Simulation summary

According to rev-vdW-DF2, SiH3N(CH3)2 adsorbed on (112)-oriented, Si-terminated tetragonal MoSi2 after prior adsorption of 6.5 Br atoms/nm² (1.24 nm² cell) (remark: the surface itself rearranges; the layer rearranges into a higher form than its reference, and a lower one may exist; the layer has a lower arrangement that the search missed) has a d_min(N–Si), adsorbate N to surface Si of 2.00 Å, a max. C-N bond length (adsorbate) of 1.50 Å, a r(N–Si) within the adsorbate of 1.85 Å and a max. Si-H bond length (adsorbate) of 1.49 Å. According to r2SCAN+rVV10, atomic N adsorbed on amorphous Si3N4 with 4.3 F and 4.3 NH per nm² (coverage 0.86 per nm²) (remark: one small patch, and a learned potential made the glass; the surface is metastable, as it has a lower form; a bond of the surface opens) has a d_min(N_ads-Si_surf) of 1.70 Å and a shortest N–N adsorbate–surface bond of 1.32 Å.